- gas-phase dissociative electron attachment e⁻ + RuCpCl(CO)2 → RuCpCl(CO)⁻ + CO: B2GP-PLYP-D3(BJ)//ωB97X-D3(BJ) (remark: not checked against measurements) thermochemical threshold energy at 0 K -0.09 eV
- the gas-phase dissociative ionization e⁻ + SiMe3(nBu) → SiMe2(nBu) + CH3⁺ + 2 e⁻: ωB97M-V//ωB97X-D3(BJ) (remark: not checked against measurements) thermochemical threshold energy at 0 K 13.78 eV
- electron-impact production of I⁺ from gaseous OsI with neutral Os and 2 free electrons in the final state: r2SCAN-D4//ωB97X-D3(BJ) (remark: not checked against measurements; includes a large, rough spin-orbit shift; an electronic state is unsure) thermochemical threshold energy at 0 K 13.17 eV
- the gas-phase dissociative electron attachment e⁻ + ZrCl(OMe)2 → Zr(OMe)2 + Cl⁻: ωB97M-V//ωB97X-D3(BJ) (remark: not checked against measurements; a ground state's spin is unsure; spin-contaminated) thermochemical threshold energy at 0 K 1.85 eV
- the gas-phase dissociative ionization e⁻ + CH2(SiH3)2 → SiH3CH2SiH2⁺ (rearranged) + H + 2 e⁻, parent molecule: 1,3-disilapropane: CCSD(T)//ωB97X-D3(BJ) (remark: not checked against measurements) thermochemical threshold energy at 0 K 10.56 eV
- ionizing collision of an electron with a free SnCl$_{2}$ molecule producing SnCl + Cl⁺ + 2e: CCSD(T)//ωB97X-D3(BJ) (remark: not checked against measurements) thermochemical threshold energy at 0 K 16.80 eV
- gas-phase dissociative ionization e⁻ + SiH3(NMe2) → SiH3⁺ + NMe2 + 2 e⁻: r2SCAN-D4//ωB97X-D3(BJ) (remark: not checked against measurements) thermochemical threshold energy at 0 K 11.78 eV
- gas-phase dissociative ionization e⁻ + MoCl4(PMe3)2 → MoCl3(PMe3)2 + Cl⁺ + 2 e⁻: ωB97M-V//ωB97X-D3(BJ) (remark: not checked against measurements) thermochemical threshold energy at 0 K 16.13 eV
- gas-phase dissociative electron attachment e⁻ + GaEt2Cl → GaEt2⁻ + Cl: r2SCAN-D4//ωB97X-D3(BJ) (remark: not checked against measurements) thermochemical threshold energy at 0 K 3.73 eV
- production of NH$_{2}$⁻ plus BCl by dissociative attachment of a free electron to vapor-phase BCl(NH$_{2}$): ωB97M-V//ωB97X-D3(BJ) (remark: not checked against measurements) thermochemical threshold energy at 0 K 3.31 eV
- P(O)H + O⁻ channel of DEA to gaseous PO$_{2}$H: CCSD(T)//ωB97X-D3(BJ) (remark: not checked against measurements) thermochemical threshold energy at 0 K 4.36 eV
- ionizing collision of an electron with a free CF$_{2}$Br$_{2}$ molecule producing CFBr$_{2}$ + F⁺ + 2e: B2GP-PLYP-D3(BJ)//ωB97X-D3(BJ) (remark: this method's mean absolute error is over its lab check's limit) thermochemical threshold energy at 0 K 22.10 eV